hexagonal VC2 in P6/mmm, in the VB2 lattice; AM05; N(E) within ~0.2 eV of EF 0.648 states/eV per atom; ⟨vF⟩ 5.509 10⁵ m/s; largest local magnetic moment (spin contribution) 0.000 μ_B
tetragonal CuGaAl in P4/nmm; r²SCAN; N(E) within ~0.2 eV of EF 0.266 states/eV per atom; free-carrier plasma energy averaged over all directions 8.011 eV; in-plane Drude plasma frequency 8.147 eV; free-carrier plasma energy in the c direction 7.730 eV; product of resistivity and electron mean free path, averaged over directions 9.371 10⁻¹⁶ Ω m²; ρλ figure of merit for basal-plane transport 9.072 10⁻¹⁶ Ω m²
SrLaAg2Sn2 in P-3m1; optB86b-vdW; N(E) within ~0.2 eV of EF 0.491 states/eV per atom
rhombohedral SrCuGe2 in R-3m; HISS+SOC; N(E) within ~0.2 eV of EF 0.238 states/eV per atom; ⟨vF⟩ 8.682 10⁵ m/s
tetragonal ScPd5Sb in P4/mmm; HSE12s+SOC; N(E) within ~0.2 eV of EF 0.152 states/eV per atom
tetragonal Mg4LaAl3 in P4/mmm; GGA-PBEsol; N(E) within ~0.2 eV of EF 0.390 states/eV per atom; G_VRH 28.43 GPa; E_Hill 71.56 GPa; c11 77.36 GPa; c12 37.81 GPa; c13 32.65 GPa
cubic VCu3 in Pm-3m; EV93; N(E) within ~0.2 eV of EF 0.603 states/eV per atom; ⟨vF⟩ 3.733 10⁵ m/s; degree of spin polarisation around EF -13.06 %; largest local magnetic moment (spin contribution) 2.194 μ_B
Sc3CoIn2 in P4/mmm, +1.2% biaxial strain in the (110) plane; r²SCAN; N(E) within ~0.2 eV of EF 0.343 states/eV per atom; largest local magnetic moment (spin contribution) 1.583 μ_B; energy difference ΔE with respect to the unstrained lattice 2.998 meV per atom; avg. in-plane stress (+ = tension) 1.919 GPa
HfIn5 in Cmmm; LDA; N(E) within ~0.2 eV of EF 0.564 states/eV per atom
orthorhombic HfZrSi2 in Amm2; HSE; N(E) within ~0.2 eV of EF 0.215 states/eV per atom; ⟨vF⟩ 5.670 10⁵ m/s
orthorhombic ZrTa2C in Cmmm, +1% (001) biaxial strain; optPBE-vdW; N(E) within ~0.2 eV of EF 0.565 states/eV per atom; ⟨vF⟩ 3.458 10⁵ m/s; energy difference ΔE with respect to the unstrained lattice 4.080 meV per atom; avg. in-plane stress (+ = tension) 3.980 GPa
orthorhombic Pd3Cu5 in Cmmm; r²SCAN+SOC (remark: doubtful); N(E) within ~0.2 eV of EF 0.394 states/eV per atom
tetragonal CaSn4 in I4/mmm; HSE; N(E) within ~0.2 eV of EF 0.450 states/eV per atom
tetragonal Hf3Mn2Pd in P4/mmm; r²SCAN-L; N(E) within ~0.2 eV of EF 0.477 states/eV per atom
trigonal Zr3S4Te2 in P-3m1, -1% (0001) biaxial strain; rVV10; N(E) within ~0.2 eV of EF 0.285 states/eV per atom; energy difference ΔE with respect to the unstrained lattice 2.062 meV per atom; avg. in-plane stress (+ = tension) -1.102 GPa
BaIrZnIn in R3m; r²SCAN+rVV10; N(E) within ~0.2 eV of EF 0.651 states/eV per atom; ⟨vF⟩ 3.631 10⁵ m/s
La3Ag in P4/mmm, on the lattice of La3Cu; GGA-PBEsol; N(E) within ~0.2 eV of EF 1.120 states/eV per atom; ⟨vF⟩ 3.596 10⁵ m/s; free-carrier plasma energy averaged over all directions 4.978 eV; in-plane Drude plasma frequency 5.217 eV; free-carrier plasma energy in the c direction 4.461 eV; product of resistivity and electron mean free path, averaged over directions 9.808 10⁻¹⁶ Ω m²
B19 VPt in Pmma; GGA-PBEsol; N(E) within ~0.2 eV of EF 0.945 states/eV per atom; ⟨vF⟩ 3.324 10⁵ m/s; free-carrier plasma energy averaged over all directions 5.143 eV; product of resistivity and electron mean free path, averaged over directions 7.755 10⁻¹⁶ Ω m²
Pb3SiGe4 in Amm2; vdW-DF-cx; N(E) within ~0.2 eV of EF 0.203 states/eV per atom
hexagonal Ni3In2Ge in P6/mmm, -0.8% (11-20) biaxial strain; HSE; N(E) within ~0.2 eV of EF 0.385 states/eV per atom; energy difference ΔE with respect to the unstrained lattice 0.951 meV per atom; avg. in-plane stress (+ = tension) -1.213 GPa
cubic Zr6PtIn in Pm-3; r²SCAN; N(E) within ~0.2 eV of EF 1.081 states/eV per atom
hexagonal Fe3PbSb2 in P-6m2; AM05; N(E) within ~0.2 eV of EF 0.888 states/eV per atom; degree of spin polarisation around EF -45.18 %; largest local magnetic moment (spin contribution) 2.521 μ_B
tetragonal Si7C in P-4m2, -1.6% (110) biaxial strain; mBEEF; N(E) within ~0.2 eV of EF 0.022 states/eV per atom; energy difference ΔE with respect to the unstrained lattice 6.373 meV per atom; avg. in-plane stress (+ = tension) -3.732 GPa
Ag2NiGeS4 in I-4; r²SCAN+rVV10 (remark: doubtful: the run may have ended in a false, metastable or unconverged electronic or spin state); N(E) within ~0.2 eV of EF 0.398 states/eV per atom; degree of spin polarisation around EF -99.04 %
hexagonal Hf2S in P6_3/mmc; GGA-PBEsol; N(E) within ~0.2 eV of EF 0.448 states/eV per atom; free-carrier plasma energy averaged over all directions 3.158 eV; in-plane Drude plasma frequency 3.105 eV; free-carrier plasma energy in the c direction 3.260 eV; product of resistivity and electron mean free path, averaged over directions 21.55 10⁻¹⁶ Ω m²; ρλ figure of merit for basal-plane transport 21.21 10⁻¹⁶ Ω m²
Nb4TaMo in P-3m1; HSE; N(E) within ~0.2 eV of EF 0.950 states/eV per atom
SnSeTe in P-3m1; HSE; N(E) within ~0.2 eV of EF 0.388 states/eV per atom
orthorhombic PtRh2Cd in Cmmm, in the PtRh2Zn lattice; r²SCAN; N(E) within ~0.2 eV of EF 0.847 states/eV per atom; ⟨vF⟩ 4.657 10⁵ m/s
bcc Mo, ε_[110] = -1%, uniaxial; HSE; N(E) within ~0.2 eV of EF 0.442 states/eV per atom; ⟨vF⟩ 9.702 10⁵ m/s
trigonal ZrAg5O3 in P31m; PBEsol+SOC; N(E) within ~0.2 eV of EF 0.153 states/eV per atom
trigonal HfZrMoTe6 in P3m1; rev-vdW-DF2; N(E) within ~0.2 eV of EF 0.430 states/eV per atom
V2W in P-3m1; LDA; N(E) within ~0.2 eV of EF 1.176 states/eV per atom; ⟨vF⟩ 3.522 10⁵ m/s